Formula; Space group; System; Theory; Remark; Result
TaNb6WC4; P3m1, trigonal; +1% biaxial strain in the (0001) plane; hybrid DFT (HSE06); -; "density of states within about 0.4 eV of the Fermi level 0.292 states/eV per atom; energy relative to the unstrained cell 4.598 meV/atom; mean in-plane stress, positive in tension 5.325 GPa"
ordered Hf0.75Ti0.25P; P3m1, trigonal; -; WC; -; density of states within about 0.4 eV of the Fermi level 0.320 states/eV per atom
WTa3Te8; P-6m2; at 4 GPa; rev-vdW-DF2; -; density of states within about 0.4 eV of the Fermi level 0.614 states/eV per atom
ordered Y3Ag2Al0.5Ga0.5; C2/m, monoclinic; +2.4% biaxial strain in the (010) plane; DFT (r2SCAN); -; "density of states within about 0.4 eV of the Fermi level 0.735 states/eV per atom; energy relative to the unstrained cell 9.120 meV/atom; mean in-plane stress, positive in tension 2.442 GPa"
NpNi2Si2; I4/mmm, tetragonal; +2.25% biaxial strain in the (110) plane, other dimensions held; mBEEF; -; "density of states within about 0.4 eV of the Fermi level 0.985 states/eV per atom; spin polarisation near the Fermi level -8.07 %; largest spin moment on one atom 3.478 μB"
Ca7Bi3O2; I4/mmm; +2.4% biaxial strain in the (001) plane, other dimensions held; hybrid DFT (HSE06); -; "density of states within about 0.4 eV of the Fermi level 0.366 states/eV per atom; energy relative to the unstrained cell 10.33 meV/atom; mean in-plane stress, positive in tension 2.503 GPa"
U3O8 (uranous-uranic oxide); P-31m, trigonal; -; rVV10+U; doubtful; "density of states within about 0.4 eV of the Fermi level 0.279 states/eV per atom; spin polarisation near the Fermi level 90.86 %"
TiSn2NbSe8; P3m1, trigonal; -2% biaxial strain in the (0001) plane; HSE06+D3(BJ); -; "density of states within about 0.4 eV of the Fermi level 0.186 states/eV per atom; energy relative to the unstrained cell 9.414 meV/atom; mean in-plane stress, positive in tension -3.486 GPa"
pyrochlore Lu2V2O7; Fd-3m; no spin; r2SCAN-L; -; "density of states within about 0.4 eV of the Fermi level 0.903 states/eV per atom; energy relative to the ferromagnetic start 362.7 meV per V atom"
Sc6IrCo5; Cmmm; +4.5% uniaxial strain along [001], other dimensions held; HSE12s; -; "density of states within about 0.4 eV of the Fermi level 0.430 states/eV per atom; spin polarisation near the Fermi level -14.28 %; largest spin moment on one atom 1.638 μB"
C10H6Cl2AuI4N2; P-1, triclinic; -1% biaxial strain in the (001) plane; r2SCAN+D3(BJ); -; "density of states within about 0.4 eV of the Fermi level 0.112 states/eV per atom; energy relative to the unstrained cell 0.197 meV/atom; mean in-plane stress, positive in tension -0.159 GPa"
Ba2TlSbO6; P4/mmm, tetragonal; P4/mmm order with 67% unlike pairs; DFT (r2SCAN); -; "density of states within about 0.4 eV of the Fermi level 0.068 states/eV per atom; energy relative to the Fm-3m order 13.82 meV/atom"